Sc(Me-amd)Cp2 adsorbed on Al/Sc-terminated Al3Sc(111) precovered with 10.3 Sc per nm², 2.03 nm² cell, Me-amd: N,N'-dimethylacetamidinate by rev-vdW-DF2 (remark: the program warned about an electronic state; an adsorbate's ring lies on the surface, and has nearly left its metal; an adsorbed state may be short-lived; it may split as it lands) -> length of the longest Sc-C bond within the adsorbed species 2.79 angstrom, longest carbon-carbon bond length in the adsorbate 1.52 angstrom, length of the longest C-H bond within the adsorbed species 1.24 angstrom, Sc–H bond length in the adsorbate 2.21 angstrom